Calculated properties

Compound; Space group; Theory; Mean clamped-ion dielectric constant; Direction-averaged n(0)
orthorhombic LiAgCl2; Pmmn; DFT (PBEsol); 4.102; 2.025